First-principles data

formula	space group	functional	mean interatomic distance between yttrium and its 14 nearest neighbouring atoms [angstrom]
Y-Sc-Ag compound YSc3Ag6	#38	r2SCAN	3.208